revTPSS run on BiSbTe3 (space group #160) finished: calculated highest occupied to lowest unoccupied eigenvalue gap = 0.123 eV
DFT-LDA run on ditantalum nitride (space group #164) finished: density of electronic states g(E) within roughly 0.2 eV on either side of the Fermi level = 0.390 states/eV per atom, avg. Fermi velocity v_F = 6.477 10⁵ m/s
PET-MAD-S 1.6 (machine-learned potential) run on Sc3InGa2N6 (space group #10) finished: bulk elastic modulus = 211 GPa
TPSS run on ZrWS2 (space group Pmm2) finished: density of electronic states g(E) within roughly 0.4 eV on either side of the Fermi level = 0.551 states/eV per atom